We ran G0W0 with spin-orbit coupling on ZnAlSe2 in P-3m1 and found that its calculated band gap is 2.21 eV.